HSE06 on r2SCAN+rVV10 geometries predicts that Sc-doped monoclinic Hf0.5Zr0.5O2 (P21/c) with 6.25% of cation sites doped, charge-compensating O vacancies on 1.56% of O sites and uncompensated O vacancies on a further 1.56% (zero pressure, one Hf15Zr15Sc2O62 SQS) (remark: not checked against measurements) has an E_HOMO − E_HOMO(polar Pca2_1 phase), anion-aligned of -0.13 eV and a conduction band minimum relative to that of the polar Pca21 phase (aligned at the anions) of -0.02 eV.
HSE06 on r2SCAN+rVV10 geometries predicts that monoclinic (P21/c) ZrO2 with Er on 12.5% of the cation sites and compensating vacancies on 3.12% of the O sites (stress-free, one quasi-random Zr28Er4O62 cell) (remark: not checked against measurements; a more distorted form of the stress-free polar phase is lower; 4f levels left out) has an E_HOMO − E_HOMO(polar Pca2_1 phase), anion-aligned of -0.05 eV and a conduction band minimum relative to that of the polar Pca21 phase (aligned at the anions) of 0.06 eV.
HSE06 on r2SCAN+rVV10 geometries predicts that monoclinic (P21/c) HfO2 with Zr on 75% of the cation sites, with the dopants filling adjacent cation planes in turn, normal to the polar phase's b axis (stress-free, Zr24Hf8O64 cell) (remark: not checked against measurements) has an E_HOMO − E_HOMO(polar Pca2_1 phase), anion-aligned of 0.01 eV and a conduction band minimum relative to that of the polar Pca21 phase (aligned at the anions) of -0.31 eV.
HSE06 on r2SCAN+rVV10 geometries gives aluminum and gallium co-doped monoclinic Hf0.5Zr0.5O2 (P21/c) on 6.25% and 6.25% of cation sites respectively, with 3.12% of O sites vacant for charge compensation (zero pressure, one Hf14Zr14Al2Ga2O62 SQS) (remark: not checked against measurements; the polar phase is strongly distorted) an E_HOMO − E_HOMO(polar Pca2_1 phase), anion-aligned of 0.04 eV and a conduction band minimum relative to that of the polar Pca21 phase (aligned at the anions) of -0.11 eV.
HSE06 on r2SCAN+rVV10 geometries predicts that tetragonal (P42/nmc) Hf0.5Zr0.5O2 with Gd on 12.5% of the cation sites and Ta on 12.5% of the cation sites (stress-free, one quasi-random Hf12Zr12Gd4Ta4O64 cell) (remark: not checked against measurements; 4f levels left out) has an E_HOMO − E_HOMO(polar Pca2_1 phase), anion-aligned of -0.10 eV and a conduction band minimum relative to that of the polar Pca21 phase (aligned at the anions) of 0.16 eV.
HSE06 on r2SCAN+rVV10 geometries predicts that the nonpolar orthorhombic Pbcn polymorph of HfO2 at an Ce cation fraction of 3.12% (zero pressure, one Hf31CeO64 SQS) (remark: not checked against measurements) has an E_HOMO − E_HOMO(polar Pca2_1 phase), anion-aligned of -0.37 eV and a conduction band minimum relative to that of the polar Pca21 phase (aligned at the anions) of -0.12 eV.
HSE06 on r2SCAN+rVV10 geometries gives antipolar orthorhombic (Pbca) Hf0.5Zr0.5O2 with Gd on 6.25% of the cation sites, Sc on 6.25% of the cation sites and compensating vacancies on 3.12% of the O sites (stress-free, one quasi-random Hf14Zr14Gd2Sc2O62 cell) (remark: not checked against measurements; the polar phase is strongly distorted; 4f levels left out) an E_HOMO − E_HOMO(polar Pca2_1 phase), anion-aligned of -0.05 eV and a conduction band minimum relative to that of the polar Pca21 phase (aligned at the anions) of -0.19 eV.
HSE06 on r2SCAN+rVV10 geometries predicts that tetragonal P42/nmc Hf0.5Zr0.5O2 with Y substituting 6.25% of the cation sites and charge-compensating vacancies on 1.56% of the O sites (zero pressure, one Hf15Zr15Y2O63 SQS) (remark: not checked against measurements) has an E_HOMO − E_HOMO(polar Pca2_1 phase), anion-aligned of -0.12 eV and a conduction band minimum relative to that of the polar Pca21 phase (aligned at the anions) of 0.80 eV.
HSE06 on r2SCAN+rVV10 geometries predicts that orthorhombic Pbca (antipolar) Hf0.5Zr0.5O2 doped with Al at a 6.25% cation-site fraction and O-deficient through 1.56% compensating and 1.56% uncompensated O-site vacancies (zero pressure, one Hf15Zr15Al2O62 SQS) (remark: not checked against measurements) has an E_HOMO − E_HOMO(polar Pca2_1 phase), anion-aligned of 0.05 eV and a conduction band minimum relative to that of the polar Pca21 phase (aligned at the anions) of 0.23 eV.
HSE06 on r2SCAN+rVV10 geometries predicts that Hf0.5Zr0.5O2, tetragonal, S.G. P42/nmc, cation sites 6.25% Al and 6.25% Ta (zero pressure, one Hf14Zr14Al2Ta2O64 SQS) (remark: not checked against measurements; the tetragonal cell is distorted, and is tetragonal only on average) has an E_HOMO − E_HOMO(polar Pca2_1 phase), anion-aligned of -0.16 eV and a conduction band minimum relative to that of the polar Pca21 phase (aligned at the anions) of -0.09 eV.
HSE06 on r2SCAN+rVV10 geometries predicts that tetragonal (P42/nmc) HfO2 with Al on 12.5% of the cation sites, Ge on 6.25% of the cation sites and compensating vacancies on 3.12% of the O sites (stress-free, one quasi-random Hf26Al4Ge2O62 cell) (remark: not checked against measurements; the polar phase is strongly distorted; the tetragonal cell is distorted, and is tetragonal only on average) has an E_HOMO − E_HOMO(polar Pca2_1 phase), anion-aligned of 0.05 eV and a conduction band minimum relative to that of the polar Pca21 phase (aligned at the anions) of 0.41 eV.
HSE06 on r2SCAN+rVV10 geometries predicts that antipolar orthorhombic (Pbca) HfO2 with La on 6.25% of the cation sites and Nb on 6.25% of the cation sites (stress-free, one quasi-random Hf28La2Nb2O64 cell) (remark: not checked against measurements) has an E_HOMO − E_HOMO(polar Pca2_1 phase), anion-aligned of -0.02 eV and a conduction band minimum relative to that of the polar Pca21 phase (aligned at the anions) of -0.07 eV.
HSE06 on r2SCAN+rVV10 geometries predicts that gadolinium and silicon co-doped monoclinic HfO2 (P21/c) on 6.25% and 3.12% of cation sites respectively, with 1.56% of O sites vacant for charge compensation (zero pressure, one Hf29Gd2SiO63 SQS) (remark: not checked against measurements; 4f levels left out) has an E_HOMO − E_HOMO(polar Pca2_1 phase), anion-aligned of 0.05 eV and a conduction band minimum relative to that of the polar Pca21 phase (aligned at the anions) of 0.03 eV.
HSE06 on r2SCAN+rVV10 geometries predicts that antipolar orthorhombic (Pbca) HfO2 co-doped with 6.25 cat.% In and 6.25 cat.% Ta (zero pressure, one Hf28In2Ta2O64 SQS) (remark: not checked against measurements) has an E_HOMO − E_HOMO(polar Pca2_1 phase), anion-aligned of -0.11 eV and a conduction band minimum relative to that of the polar Pca21 phase (aligned at the anions) of -0.09 eV.
HSE06 on r2SCAN+rVV10 geometries predicts that 6.25 cat.% Si-doped ZrO2 in the antipolar o-phase (Pbca) with the dopant atoms progressively filling adjoining cation layers perpendicular to the b direction of the ferroelectric cell (fully relaxed Zr30Si2O64 supercell) (remark: not checked against measurements) has an E_HOMO − E_HOMO(polar Pca2_1 phase), anion-aligned of 0.03 eV and a conduction band minimum relative to that of the polar Pca21 phase (aligned at the anions) of -0.14 eV.
HSE06 on r2SCAN+rVV10 geometries gives tetragonal P42/nmc ZrO2 with Lu substituting 12.5% of the cation sites and charge-compensating vacancies on 3.12% of the O sites (zero pressure, one Zr28Lu4O62 SQS) (remark: not checked against measurements) an E_HOMO − E_HOMO(polar Pca2_1 phase), anion-aligned of -0.03 eV and a conduction band minimum relative to that of the polar Pca21 phase (aligned at the anions) of 0.33 eV.